Within GGA-PBEsol, tetragonal AgClSrTe [P4/nmm] is found to have an elastic constant C13 of 29.82 GPa, an elastic constant C33 of 49.71 GPa, an elastic constant C44 of 5.09 GPa, a Poisson's ratio (Voigt–Reuss–Hill average) of 0.377 and a polycrystalline P-wave velocity of 3.085 km/s.

trigonal LaO6PbSb [P312] (P = 15 GPa) was studied in r²SCAN, where its lattice parameter along the a axis equals 5.387 Å, its lattice parameter c equals 4.822 Å, its ρ equals 7.725 g/cc, its average nearest-neighbour interatomic distance equals 2.026 Å, its shortest Pb nearest-neighbour distance equals 2.126 Å and its longest Pb–neighbour distance in the first coordination sphere equals 2.126 Å.

LaLu3O6 [Pmn21] (+2% biaxial strain in the (100) plane) was studied in SevenNet-0 (machine-learned potential), where its E_strain equals 8.038 meV/atom and its mean biaxial stress (tension positive) equals 4.932 GPa.

Within r²SCAN, tetragonal Cl6NbV [I4/mmm] (remark: not the ground state) is found to have a cell volume per atom of 28.8 Å³ per atom.

Hf2VS3Se3 [P3m1] was studied in HSE, where its largest local spin magnetic moment μ_spin equals 1.269 Bohr magnetons.

AlBAs2 [P-4m2] (-0.8% uniaxial strain along [001]) was studied in TPSSh, where its calculated Eg equals 1.28 eV.

Within GGA-PBEsol, trigonal As5In6Sb [P3m1] is found to have a ΔHf of -0.15 eV atom⁻¹.

Within GGA-PBEsol, monoclinic InN6Y5 [P2/m] is found to have a lowest zone-center optical phonon frequency (negative if imaginary) of 89.73 cm⁻¹.